Crystal & Case & Method & Re 5d contribution to the orbital occupied by the extra electron at the optimized anion geometry [%] & Re 6s contribution to the orbital occupied by the extra electron at the optimized anion geometry [%] & r_rms (added-electron orbital, anion at its optimized geometry) [Å] \\
\hline
gaseous ReF3 & name: rhenium trifluoride & ωB97M-V//ωB97X-D3(BJ) & 50 & 47 & 1.7 \\